Computed values

compound & case & functional & remark & result \\
\hline
TiN(111) with a full monolayer of O at the next-layer N lattice sites and 1/3 ML H bonded to O & reaction O-H* + MoO2(acac)2 → O-MoO2(acac)* + Hacac (MoO2(acac)2 = bis(acetylacetonato)dioxomolybdenum), simulation cell cross-section 1.62 nm² & rev-vdW-DF2//r²SCAN+rVV10 & not checked against measurements; other bonds change too & ΔE$_{rxn}$ (separated reactants → separated products) 0.01 eV \\
amorphous SiO$_{2}$ film surface with an areal OH density of 4.1/nm² & reaction [C8H17O3P]H* + MoCl5 → [C8H17O3P]MoCl4* + HCl at a full inhibitor layer of octylphosphonic acid (bound by OctPO3H2 + OH* → PC8H18O3* + H2O; 4.1 per nm²), simulation cell cross-section 1.45 nm² & r²SCAN+rVV10 & not checked against measurements; one patch of a glass that a learned potential made; the slab has a lower form & E(adsorbed products) − E(separated reactants) 0.90 eV; ΔE$_{rxn}$ (separated reactants → separated products) -0.07 eV \\
amorphous HfO$_{2}$ film surface with an areal OH density of 6.7/nm² & reaction O-H* + HfCp(NMe2)3 → O-Hf(C5H5)(NMe2)2* + HNMe2 (HfCp(NMe2)3 = (cyclopentadienyl)tris(dimethylamido)hafnium) at a full inhibitor layer of 1,2,4-triazole (bound by triazole + OH* → C2H2N3* + H2O; 4.2 per nm²), less one molecule per cell,, simulation cell cross-section 1.19 nm² & r²SCAN+rVV10 & not checked against measurements; a surface atom is drawn up, over an unknown barrier; one patch of a glass that a learned potential made & E(adsorbed products) − E(separated reactants) -1.09 eV; ΔE$_{rxn}$ (separated reactants → separated products) -0.60 eV \\
bare W(110) & reaction [C4H9S]* + SiH2I2 → I* + [C4H9S]SiH2I at a full inhibitor layer of butanethiol (bound by BuSH → C4H9S* + ½ H2; 6.1 per nm²), 1.48 nm² cell & r²SCAN+rVV10 & not checked against measurements & ΔE$_{rxn}$ (separated reactants → separated products) 0.51 eV \\
pristine Cu(111) & reaction AlEt3 → AlEt2* + Et* (AlEt3 = triethylaluminium) at a full inhibitor layer of butanethiol (bound by BuSH → C4H9S* + ½ H2; 6.1 per nm²), simulation cell cross-section 1.48 nm² & rev-vdW-DF2//r²SCAN+rVV10 & not checked against measurements; a surface atom is drawn up, over an unknown barrier; includes a rearrangement of the surface; the inhibitors move aside, over an unknown barrier & E(adsorbed products) − E(separated reactants) 1.46 eV \\
β-Si3N4(0001) with 6.0 OH and 6.0 NH per nm², carrying the product of O-H* + Ru(PhEt)(Et-chd) → O-Ru(PhEt)(Et-chd·H)* & reaction Ru(PhEt)(Et-chd·H)* + H2 → RuH(PhEt)(Et-chd·H)* + H* (with that H on an atom that held the fragment), simulation cell cross-section 1.50 nm² & r²SCAN+rVV10 & not checked against measurements; a product has no bond to the surface, and might desorb; other bonds change too; the slab has a lower form & E(adsorbed products) − E(separated reactants) -0.79 eV \\
Si(100)(2×1) saturated with one OH/H pair per dimer (all OH on one side of the row) & reaction Si-H* + RuCp2 → Si-Ru(C5H5)* + CpH (with further changes of bonds; RuCp2 = bis(cyclopentadienyl)ruthenium), simulation cell cross-section 1.18 nm² & optB88-vdW//r²SCAN+rVV10 & not checked against measurements; the gaseous product is hardly bound there & E(adsorbed products) − E(separated reactants) 1.13 eV \\
pristine Co(0001) & reaction Mo(cht)(CO)3 → C10H7MoO3* + H* (by C-H scission; Mo(cht)(CO)3 = tricarbonyl(cycloheptatriene)molybdenum), simulation cell cross-section 0.84 nm² & optB88-vdW//r²SCAN+rVV10 & not checked against measurements; other bonds change too & E(adsorbed products) − E(separated reactants) -2.12 eV \\